Simulation summary

PET-OMAD-S (machine-learned potential) run on SnAl7 (P4/mmm) finished: bulk modulus = 71 GPa
MACE-MPA-0 (machine-learned potential) run on Pb2ZrNbO6 (P4mm) finished: bulk modulus = 107 GPa
CHGNet 0.3.0 (machine-learned potential) run on Co (Fm-3m) finished: bulk modulus = 121 GPa [experiment: bulk modulus = 187 GPa (fcc)]
rev-vdW-DF2 run on InS (P63/mmc) finished: bulk modulus = 30 GPa
revPBE+D3(BJ) run on cubic RbPbBr3 (Pm-3m), on the lattice of CsPbBr3 finished: bulk modulus = 19 GPa
r2SCAN run on Al (Fm-3m) finished: bulk modulus = 93 GPa [experiment: bulk modulus = 75.2 GPa]
PET-OMat-S (machine-learned potential) run on CoAg3Cu2 (P4mm) finished: bulk modulus = 113 GPa
PET-OMat-S+D3(BJ) (machine-learned potential) run on In5GaP6 (P-4m2) finished: bulk modulus = 67 GPa
MACE-MPA-0 (machine-learned potential) run on TiTa2MoCo8 (P3m1) finished: bulk modulus = 200 GPa
PBEsol run on ordered Sn0.5Ge0.5 (P63mc) finished: bulk modulus = 53 GPa
PET-OMat-S (machine-learned potential) run on ordered In0.25Ga0.75P (P3m1) finished: bulk modulus = 69 GPa
SevenNet-0 (machine-learned potential) run on NaAuC2N2 (R-3) finished: bulk modulus = 23 GPa